At the r2SCAN level, NdInTe3 (No. 63) (remark: 4f moments left out) shows a net magnetic moment of 0.00 μB/atom. At the HSE06 level, ordered Mg0.75Zn0.25O (No. 123) shows a calculated least direct gap of 5.38 eV. According to r2SCAN, MnAl6 (Cmcm) has a net magnetic moment of 0.00 μB/atom. At the PBEsol level, Si: silicon with 1 C, 1 O and 2 Si added, structure 34a6ec shows an energy from the start of 0.28 eV. According to r2SCAN, LaNi2Cu3 (No. 191) has a density of 8.42 g/cm³, an energy above competing phases of -4 meV/atom, a cohesive energy of 4.36 eV/atom and a states at Fermi level of 0.33 per eV per atom. According to r2SCAN, SrAl2S4 (P4/nbm) has a density of 2.71 g/cm³, an energy above competing phases of 15 meV/atom and a cohesive energy of 4.66 eV/atom. According to r2SCAN+rVV10, the (10-11) surface of Cd5O2(OH)6 (R-3m) (remark: may be polar) has a surface energy of 0.99 J/m2. At the r2SCAN+rVV10 level, the (331) surface of ScMgAu2 (Fm-3m) shows a surface energy of 1.44 J/m2.